Calculated properties

| crystal | case | theory | H kinetic energy perpendicular to the surface at 2.46 fs [eV] | H kinetic energy perpendicular to the surface at 5.24 fs [eV] | H kinetic energy perpendicular to the surface at 10.72 fs [eV] | H kinetic energy perpendicular to the surface at 18.07 fs [eV] | H kinetic energy perpendicular to the surface at 27.63 fs [eV] |
|---|---|---|---|---|---|---|---|
| (111) face of silicon with one hydrogen atom bonded to each outermost atom | recoil ejection of H from the surface, single trajectory, 3.886 eV given to the H on top of the slab (1 H-Si bond to the surface), directed 25° off the outward normal along a random unobstructed azimuth, 1.15 nm² lateral cell, 0 K | r²SCAN molecular dynamics | 1.99 | 0.85 | 0.32 | 0.18 | 0.14 |